Crystal  Symmetry  Case  Functional  Remark  Result  observed
monoclinic ordered BeCd0.5Zn0.5Te1.5Se0.5 (010) surface  #8  6.2 Å thick layer  LDA  -  ionization potential 5.73 eV  -
trigonal ordered Cd0.25Hg0.25Zn0.5S (11-20) surface  #156  3.9 Å thick layer  HSE06@PBE  -  electron affinity 3.41 eV  -
CuPt-ordered InGaAs2  R3m  (11-20) surface, 4.2 Å film  PW91  -  electron affinity 3.64 eV  -
NaTi2O3  P-3m1  -  TPSS  -  density of states within about 0.4 eV of the Fermi level 0.338 states/eV per atom  -
3R-NbS2  R3m  sheet, 3 layers  LDA  -  density of states within about 0.2 eV of the Fermi level 0.827 states/eV per atom  -
rhombohedral ordered Mg0.6Zn0.4O  #166  neutral Mg monovacancy (site 1 of 2), supercell of 40 atoms  r2SCAN+D4  -  largest spin moment on one atom 0.245 μB  -
γ-aluminum hydride (010) surface  -  11.0 Å thick layer  PBEsol  -  distance between the film's outermost nuclei 10.54 Å; shortest distance between two atoms 1.607 Å  -
orthorhombic tridymite (silica)  #20  (110) surface, 4.4 Å thick layer  PBE+D3  -  surface energy 0.65 J/m²  SiO2 (amorphous): mean surface energy 0.27 J/m² (surface enthalpy)
CrMoN2  P-3m1  -  PBE  doubtful  volume 9.1 Å³ per atom  -
wurtzite aluminum phosphide (10-10) surface  #186  13.4 Å thick layer  r²SCAN  -  ionization potential 5.91 eV  -
monoclinic ordered MoSSe0.25Te0.75  #8  Mo-site vanadium (next to 4 S and 2 Se), site fraction 1/8  PET-OMat-S+D3(BJ) (machine-learned potential)  -  substitution energy -0.26 eV  -
galena (lead sulfide)  -  (001) surface, 8.9 Å thick layer  HSE06@PBE  -  calculated smallest direct gap 1.480 eV  bulk PbS (rocksalt, Fm-3m): smallest direct gap 0.41 eV (300 K)
rhombohedral sodium tantalate  #161  -  PBEsol  -  highest zone-centre vibration of the computed cell 941.6 cm⁻¹  -
Ag3Au  -  (111) film, about 7 Å thick, with Cd for the outermost Ag  PBE  -  work function 4.18 eV  -
PdNb2S6  C2/m  sheet, 1 layer  r²SCAN  -  density of states within about 0.2 eV of the Fermi level 0.165 states/eV per atom  -
Cu2ZnSnSe2S2  P1  -  PET-OMAD-S+D3(BJ) (machine-learned potential)  -  transverse speed of sound in a polycrystal 2.142 km/s; elastic Debye temperature 263.1 K  -